| formula | space group | functional | calculated Eg^dir [eV] |
|---|---|---|---|
| La1 Na1 Se2 | R-3m, No. 166 | HSE | 3.40 |
| Hf1 O4 Sn1 | P2_12_12, No. 18 | r²SCAN | 3.82 |
| Be1 O4 W1 | I-4, No. 82 | rev-vdW-DF2 | 4.86 |
| RbLiO | P4/nmm | HSE | 3.30 |